Calculated properties

AgCuFe2O4 in P-6m2 by optB86b-vdW → density of states within about 0.2 eV of the Fermi energy 0.835 states/eV per atom, electron spin polarization in an energy window around E_F -96.84 %, largest atomic spin magnetic moment 0.987 μB